[PBEsol] Na2GeWSe6 in R3: ΔH_f = -0.4 eV/atom
[vdW-DF2] TaTiSeTe3 in P3m1: ΔH_f = -0.5 eV/atom